Formula; System; Functional; Remark; ΔV_rel (q = -2, E_F = E_V) [Å³]; Defect relaxation volume in charge state -2 at E_F = E_CBM [Å³]; Slope of defect formation energy vs. (001) biaxial tensile strain, charge state -2, Fermi level at VBM [meV/%]; Strain derivative of the defect formation energy under uniaxial tension along [100], charge state -2, Fermi level at the VBM [meV/%]
theta-aluminum oxide; (v(Al)–Hf(Al)) defect complex, in its lowest form at each charge; DD-r2SCAN; not checked against measurements; 4.4; -10.1; 148; -135